DFT results

HSE06 with spin-orbit coupling gives PbCs2O3 [Cmcm, orthorhombic] a spin splitting at the conduction edge in HSE06 of 0.000 meV, a band gap with spin-orbit coupling in HSE06 of 2.93 eV, a spin splitting at the valence edge in HSE06 of 0.000 meV, a Rashba coefficient of the conduction edge in HSE06 of 0.00 eV Å, a Rashba coefficient of the valence edge in HSE06 of 0.00 eV Å and an excess of the least direct gap over the band gap with spin-orbit coupling in HSE06 of 0.01 eV.